Computed values

| crystal | space group | method | high-frequency dielectric constant (HSE06) | observed |
|---|---|---|---|---|
| disilver trioxide (Ag$_{2}$O$_{3}$) | No. 43 | HSE06, on the structure from r2SCAN | 8.76 | - |
| H$_{2}$HfTe | No. 160 | HSE06, on the structure from r2SCAN+rVV10 | 15.36 | - |
| GeTe | Pnma | HSE06, on the structure from r2SCAN+rVV10 | 16.85 | GeTe (R3m): electronic permittivity = 35 (2e+20 carriers per cm³) |
| HfV2O6 | Pbcn | HSE06, on the structure from r2SCAN+U | 5.98 | - |
| Al$_{2}$MgN$_{4}$Si | No. 121 | HSE06, on the structure from r2SCAN | 4.15 | - |
| Ho$_{3}$O$_{6}$Sc | No. 148 | HSE06, on the structure from r2SCAN | 3.65 | - |
| BeO$_{2}$Zn | No. 33 | HSE06, on the structure from r2SCAN | 3.37 | - |
| lanthanum zirconate (La$_{2}$Zr$_{2}$O$_{7}$) | No. 227 | HSE06, on the structure from r2SCAN | 4.18 | - |
| BaO$_{3}$Zn$_{2}$ | No. 36 | HSE06, on the structure from r2SCAN | 3.67 | - |
| As$_{4}$Si$_{3}$ | No. 215 | HSE06, on the structure from r2SCANh | 12.60 | - |
| GeO$_{16}$Si$_{7}$ | No. 152 | HSE06, on the structure from r2SCAN | 2.40 | - |
| CsO$_{8}$P$_{2}$Ta | No. 12 | HSE06, on the structure from r2SCAN | 2.67 | - |
| orthorhombic palladium disulfide | No. 61 | HSE06, on the structure from r2SCAN+rVV10 | 9.69 | - |
| In2Ga4O9 | C2/m | HSE06, on the structure from r2SCAN | 3.65 | - |
| CaO$_{4}$Sr | No. 5 | HSE06, on the structure from r2SCAN | 2.94 | - |
| AsMgPSi | No. 24 | HSE06, on the structure from r2SCANh | 7.95 | - |